Calculated properties

Ba2NF (R-3m, rhombohedral), under 8 GPa
functional: DFT (LDA)
mean atomic volume: 19.5 Å³/atom

In3GaAlN5 (R3m), +3% biaxial strain in the (10-10) plane
functional: evGW0@r2SCAN
calculated direct band gap: 0.553 eV

Na4RaP2 (R-3m, rhombohedral), -1% [1-100] uniaxial strain
functional: DFT-HSE06
mean atomic volume: 26.0 Å³/atom

PtAlGe (F-43m, cubic)
functional: MS-PBEl
remark: doubtful
average DOS within approximately ±0.4 eV of the Fermi level: 0.313 states/eV per atom